When rhombohedral bismuth ferrite [R3c] (+1.6% uniaxial strain parallel to [0001]) is calculated with PBE (remark: not the ground state), the magnetic moment is 0.81 μB per atom. As measured, BiFeO3 (perovskite) has a saturation moment per atom of 0.01 μB (in a saturating field, 5 K, weak ferromagnetism of canted antiferromagnet, epitaxial film, SQUID magnetometry).
When rhenium hexachloride (ReCl6) [R-3] (-2% uniaxial strain parallel to [0001]) is calculated with LDA, the magnetic moment is 0.00 μB per atom.